Computed values

Compound, Space group, Functional, Result
KInGeTe4, "I-4, #82", r2SCAN+rVV10, mean atomic volume 36.8 A^3/atom
Na2CuCoF6, P21/c, r2SCAN, density 4.07 g cm⁻³; decomposition energy ΔEd (compound minus competing phases) 7 meV atom⁻¹
sodium orthoantimonate, "P2/c, #13", HSE06, calculated smallest valence-to-conduction band separation at the same k-point 4.21 eV
Y2Mg3ZrSi4, "Amm2, #38", r2SCAN, density 3.76 g cm⁻³; decomposition energy ΔEd (compound minus competing phases) 66 meV atom⁻¹; cohesive energy Ec 4.36 eV per atom; DOS at the Fermi level 0.17 per eV per atom